DFT results

* platinum diphosphide (C2/c): r²SCAN+rVV10 E_form -0.67 eV/atom
* Sn2BeN2 (P21): r²SCAN+rVV10 E_form -0.28 eV/atom
* L12 Pt3Co: DFT-r2SCAN E_form -0.13 eV/atom
* Nb2La4Ba2O13 (P-1): DFT-r2SCAN E_form -3.42 eV/atom
* Y2Sr3P4 (Pnma): DFT-r2SCAN E_form -1.45 eV/atom
* VSc6Cu5O13 (Pmm2): r²SCAN+U E_form -2.77 eV/atom
* Ni2SbTe6 (C2/m), spin polarisation off: r²SCAN+rVV10 E_form -0.15 eV/atom
* Al2HfNd (P-3m1): DFT-r2SCAN E_form -0.43 eV/atom
* Ir2Co (P63mc): DFT-r2SCAN E_form 0.05 eV/atom
* Cr2Zn5N7 (Cc): DFT-r2SCAN E_form -0.26 eV/atom
* Ti2BiO5 (C2/m): r²SCAN+U+rVV10 E_form -2.74 eV/atom
* ZnIn2SnO6 (R3): r²SCAN+rVV10 E_form -1.84 eV/atom
* YGe3N5 (P-6m2): DFT-r2SCAN E_form -0.31 eV/atom
* AuSb4P5 (P-3m1): r²SCAN+rVV10 E_form 0.22 eV/atom
* CoY4Si2 (I4/mmm): DFT-r2SCAN E_form -0.31 eV/atom
* BiNi2TiO6 (P21): r²SCAN+U+rVV10 E_form -1.76 eV/atom
* Co3Pt2Cu3 (P4mm): DFT-r2SCAN E_form -0.08 eV/atom
* IrRu2O7 (P21/c): r²SCAN+rVV10 E_form -1.01 eV/atom
* MgSr3As2F4 (R3m): r²SCAN+rVV10 E_form -2.86 eV/atom
* BiCu2 (Fm-3m): r²SCAN+rVV10 E_form 0.41 eV/atom
* Al2CrMoGe2 (C2): DFT-r2SCAN E_form -0.17 eV/atom
* VBSeS3 (C2/m): r²SCAN+rVV10 E_form -0.68 eV/atom
* NiCu2F8 (P2/c): r²SCAN+U E_form -1.83 eV/atom
* Cu2HfO4 (I41/a): DFT-r2SCAN E_form -2.02 eV/atom